r2SCAN+rVV10 predicts that an inverse perovskite Ti3AlN(110)/rhombohedral RbErS2(10-14) stack has a closest atomic contact across the interface of 2.43 angstrom and a dipole potential step across the interface of 0.764 eV.
r2SCAN+rVV10 with HSE06 band edges gives the TaN(100)–monolayer HfSe2 interface (remark: this method failed a lab check: a barrier's change between two contacts, against spectra) a ΦBn of 0.180 eV and a ΦBp of 0.956 eV.
r2SCAN+rVV10 with HSE06 band edges gives cubic Ge(111) with a hexagonal GaS(0001) overlayer a ΔEv (film relative to the substrate) of -1.35 eV and a ΔEc (film relative to the substrate) of 0.257 eV.
r2SCAN+rVV10 gives Zn(0001) bonded to BaO-terminated BaZrO3(001) a vertical distance across the interface of 2.77 angstrom.